First-principles data

Within DFT (r2SCAN), an ultrathin sheet of VI₃ (remark: doubtful) is found to have a work function of 5.7 eV.